DFT results

According to PBEsol, a film with its surfaces parallel to the (110) planes of Au3 Hf2 (approximately 7 Å thick, with Cu on the outermost Au sites) has a total magnetic moment per atom of 0.10 μB per atom. According to rev-vdW-DF2, Sc replacing Zr in CdI2-type ZrTe2 (on 1 of 9 sublattice sites) has an energy of substitution of -0.34 eV.